First-principles data

Crystal  Symmetry  Case  Theory  Remark  Result
Al2As5BGa2  P1, #1  P1 order with 53% unlike pairs  GFN1-xTB (tight binding)  doubtful: it includes the strain energy of another functional's geometry  E − E(Cm order, 58% unlike pairs) 2.289 meV atom⁻¹
VAu  P4/mmm  -  WC  -  density of states N(E) averaged over approximately E_F ± 0.2 eV 1.271 states/eV per atom; average Fermi velocity 3.413 10⁵ m/s